Calculated properties

DFT-PBEsol predicts that HfTi3O8 in C222, no. 21 (under biaxial strain of +3% in the (100) plane) has a distance from oxygen to the furthest atom in its first coordination sphere of 2.117 Å and an out-of-plane strain normal to (100) of -3.427 %.
SCAN predicts that Pb2TiTaO6 in P4/mmm, no. 123 (+1.6% [110] uniaxial strain, lateral dimensions fixed) has a DOS near EF (about ±0.2 eV) of 0.277 states/eV per atom and a spin polarization P close to the Fermi level of 54.34 %.
EAM (force field) predicts that Fe3Pd in P-6m2, no. 187 (remark: without LO-TO splitting) has a highest phonon wavenumber at q = 0 (without LO–TO splitting) of 252 1/cm.
SCAN predicts that ZrOHCl in Pmm2, no. 25 (under biaxial strain of -0.8% in the (001) plane) has a DOS near EF (about ±0.2 eV) of 0.512 states/eV per atom and a ⟨vF⟩ of 2.276 10⁵ m/s.